| compound | space group | case | functional | remark | γ_surf [J/m^2] |
|---|---|---|---|---|---|
| Cu2ZnSiTe3S | Cm | (001) surface | DFT-r2SCAN | may be polar | 0.77 |